optB88-vdW//r2SCAN+rVV10 gives bis(ethylcyclopentadienyl)ruthenium adsorbed on a full inhibitor layer of butanethiol (bound by BuSH + OH* → C4H9S* + H2O; 5.6 per nm²), less one molecule per cell, on Cu2O(100) with 5.6 bridging OH per nm² (a model of copper's native oxide) (1.43 nm² cell) (remark: not checked against measurements) a molecular adsorption energy (negative if bound) of -0.95 eV.
r2SCAN+rVV10 gives bis(ethylcyclopentadienyl)ruthenium adsorbed on a full inhibitor layer of butyl(dimethylamino)dimethylsilane (bound by SiMe2(nBu)(NMe2) + H* → SiC6H15* + C2H7N; 2.1 per nm²), less one molecule per cell, on amorphous SiO$_2$ with 4.1×10¹⁴ OH/cm² (surface cell area 1.45 nm²) (remark: not checked against measurements; one patch of a glass that a learned potential made; the slab has a lower form) a molecular adsorption energy (negative if bound) of -1.12 eV.
r2SCAN+rVV10 predicts that H2 adsorbed on a full inhibitor layer of aniline (bound by aniline → C6H6N* + ½ H2; 2.0 per nm²) on W(110) (clean surface) (surface cell area 1.48 nm²) (remark: this method missed its lab check on layers' densities and losses; includes a rearrangement of the surface; the adsorbed molecule has a nearly broken bond) has a molecular adsorption energy (negative if bound) of -0.42 eV.
rev-vdW-DF2//r2SCAN+rVV10 predicts that H2O adsorbed on a full inhibitor layer of pyridine (bound by pyridine → C5H4N* + ½ H2; 4.5 per nm²) on clean TiN(100) surface (surface cell area 1.78 nm²) (remark: r2SCAN+rVV10 missed its lab check on layers' densities and losses) has a molecular adsorption energy (negative if bound) of -0.84 eV.
HSE06-D3(BJ)//r2SCAN+rVV10 predicts that trimethoxy(propyl)silane adsorbed on W native oxide, modeled as a-WO$_3$ with 4.1 OH/nm² (surface cell area 1.46 nm²) (remark: not checked against measurements; one patch of a glass that a learned potential made) has a molecular adsorption energy (negative if bound) of -1.22 eV.
r2SCAN+rVV10 gives MoCl5 adsorbed on a full inhibitor layer of acetylacetone (enol) (bound by Hacac + OH* → C5H7O2* + H2O; 3.3 per nm²), less one molecule per cell, on amorphous HfO$_2$ with 6.7×10¹⁴ OH/cm² (surface cell area 1.19 nm²) (remark: not checked against measurements; one patch of a glass that a learned potential made) a molecular adsorption energy (negative if bound) of -0.82 eV.
rev-vdW-DF2//r2SCAN+rVV10 predicts that bis(acetylacetonato)dioxomolybdenum adsorbed on a full inhibitor layer of acetylacetone (enol) (bound by Hacac + NH2* → C5H7O2* + NH3; 3.4 per nm²), less one molecule per cell, on a-Si$_3$N$_4$ slab terminated by NH$_2$ (4.3 nm⁻²) and NH (4.3 nm⁻²) (surface cell area 1.16 nm²) (remark: not checked against measurements; crowded by its periodic images; one patch of a glass that a learned potential made; the slab has a lower form) has a molecular adsorption energy (negative if bound) of -0.96 eV.
r2SCAN+rVV10 gives ethanethiol adsorbed on Ru(0001) (clean surface) (surface cell area 1.01 nm²) a molecular adsorption energy (negative if bound) of -1.94 eV.
HSE06-D3(BJ)//r2SCAN+rVV10 gives MoOCl4 adsorbed on a full inhibitor layer of ethanol (bound by EtOH + OH* → C2H5O* + H2O; 5.4 per nm²), less one molecule per cell, on amorphous Al$_2$O$_3$ with 7.2×10¹⁴ OH/cm² (surface cell area 1.11 nm²) (remark: not checked against measurements; one patch of a glass that a learned potential made; the slab has a lower form) a molecular adsorption energy (negative if bound) of -0.79 eV.
rev-vdW-DF2//r2SCAN+rVV10 gives MoO2Cl2 adsorbed on amorphous MoO$_3$ with 4.1 OH/nm² (model of the native oxide on Mo) (surface cell area 1.46 nm²) (remark: not checked against measurements; one patch of a glass that a learned potential made) a molecular adsorption energy (negative if bound) of -0.75 eV.
rev-vdW-DF2//r2SCAN+rVV10 predicts that RuO4 adsorbed on a full inhibitor layer of 1,3-dimethylimidazol-2-ylidene (bound by IMe → C5H7N2* + ½ H2; 3.4 per nm²) on Cu(111) (clean surface) (surface cell area 1.48 nm²) (remark: not checked against measurements; the inhibitors move aside, over an unknown barrier) has a molecular adsorption energy (negative if bound) of -2.38 eV.